Q: What does DFT (PBEsol) give for Au1 Li1 S2 [Pnnm, No. 58]?
A: The ρ_calc is 5.898 g/cm³, the average distance from each atom to its closest neighbor is 2.453 angstrom, the unit-cell parameter a is 6.161 angstrom, the unit cell dimension b is 6.943 angstrom and the lattice parameter c is 3.528 angstrom.

Q: What does DFT (PBE) give for Hf2ZrS6 [Immm]?
A: The ρ_calc is 5.856 g/cm³, the average distance from each atom to its closest neighbor is 2.691 angstrom, the unit-cell parameter a is 4.412 angstrom, the unit cell dimension b is 6.232 angstrom, the lattice parameter c is 13.21 angstrom and the S-site bond length averaged over the 4 nearest neighbours is 2.699 angstrom.

Task: estimate the DFT (PBE) result for Pb2 S1 Se1 [P4/mmm, No. 123].
Answer: ρ_calc 7.622 g/cm³, average distance from each atom to its closest neighbor 3.057 angstrom, unit-cell parameter a 4.327 angstrom, lattice parameter c 6.114 angstrom and shortest distance between lead and a neighbouring atom 3.057 angstrom

In experiments on HgTe (F-43m), the density is 8.17 g/cm³.
Q: What does r2SCAN meta-GGA give for mercuric telluride (HgTe) [P63/mmc, No. 194]?
A: The ρ_calc is 7.470 g/cm³, the average distance from each atom to its closest neighbor is 2.779 angstrom and the shortest distance between mercury and a neighbouring atom is 2.779 angstrom.

In the lab, TiH2 (I4/mmm) shows a density of 3.9 g/cm³ (tetragonal) and a = 4.44 Å (ε, face-centred tetragonal, face-centred tetragonal cell, cathodically formed hydride layer).
Task: estimate the DFT (PBEsol) result for ε-titanium dihydride.
Answer: ρ_calc 3.968 g/cm³, average distance from each atom to its closest neighbor 1.895 angstrom, unit-cell parameter a 3.177 angstrom, lattice parameter c 4.135 angstrom and shortest distance between titanium and a neighbouring atom 1.895 angstrom

Task: estimate the DFT (PBEsol) result for Al3 In5 P8 [R3m, No. 160] (R3m ordered phase, 38% dissimilar pairs).
Answer: ρ_calc 3.997 g/cm³, average distance from each atom to its closest neighbor 2.438 angstrom, unit-cell parameter a 4.046 angstrom and lattice parameter c 79.36 angstrom

Q: What does DFT (PBEsol) give for VNbC2 [R-3m]?
A: The ρ_calc is 7.021 g/cm³, the average distance from each atom to its closest neighbor is 2.129 angstrom, the unit-cell parameter a is 3.050 angstrom, the lattice parameter c is 14.78 angstrom and the V-site bond length averaged over the 6 nearest neighbours is 2.109 angstrom.

Q: What does DFT (PBEsol) give for TiVGe2Si2 [C2]?
A: The ρ_calc is 5.949 g/cm³, the average distance from each atom to its closest neighbor is 2.529 angstrom, the unit-cell parameter a is 4.768 angstrom, the unit cell dimension b is 8.244 angstrom, the lattice parameter c is 4.882 angstrom and the conventional unit cell angle β is 119.1 deg.